Calculated properties

InGaZnO$_4$ quenched into the amorphous state at 270 K ps⁻¹, O atom (bonded to 1 In and 2 Ga; 3.42 Å from the defect) at an O vacancy (charge 0; the missing O was bonded to 1 In and 2 Zn; nearest metals Zn at 1.4 Å, In at 1.7 Å, Zn at 1.8 Å, In at 3.2 Å and Zn at 3.5 Å) | r2SCAN (remark: not checked against measurements; a learned potential made the glass; the structure isn't a minimum in HSE06; with the core hole its sign may differ) | initial-state contribution to the O 1s binding energy shift from the average over O atoms in the defect-free film: 0.21 eV | initial-state chemical shift of the O 1s XPS binding energy from the same atom's defect-free value: -0.06 eV